First-principles data

1. a-SiO2 with chemisorbed Mo(NtBu)2(NMe2) (OH: 4.1 nm⁻², bound through O, formed from Mo(NtBu)2(NMe2)2 + O-H* with HNMe2 released), H2 adsorbed, 1.45 nm² cell, gas at 10 Pa: transition-state theory on ωB97M-V//r2SCAN+rVV10 (remark: not checked against measurements; one patch of a glass that a learned potential made; the slab has a lower form) log10 of the equilibrium fractional coverage of the molecular (non-dissociated) precursor state at 250 °C, ignoring its reactions -7.4
2. β-Si3N4(0001) with 6.0 NH2 and 6.0 NH per nm², reaction N-H* + Mo(NtBu)2(NMe2)2 → N-Mo(NtBu)2(NMe2)* + HNMe2 (first ligand exchange), 1.50 nm² cell: r2SCAN+rVV10 (remark: not checked against measurements; includes a rearrangement after desorption) product desorption energy -0.12 eV
3. *Ir(CH2CHCH2)2 + *H → *Ir(CH2CHCH2) + *CH3CHCH2 on Ir(111): optB88-vdW//rev-vdW-DF2 (remark: the same calculation in rev-vdW-DF2 missed its lab check; the barrier may be far too high, as the path may not begin at the reactant's lowest pose) activation barrier with respect to the separately adsorbed reactants 1.19 eV
4. Ru (ruthenium) (P63/mmc), interstitial Br, most stable site, Br next to 4 Ru, Br taken from HBr with release of H2: PBEsol on rescaled r2SCAN geometries (remark: not checked against measurements; the small cell strains the interstitial, raising its energy) energy of solution ΔE_sol (ZPE not included) 9.90 eV, solution energy with zero-point vibrational energy (ZPVE) evaluated at the r2SCAN level 9.94 eV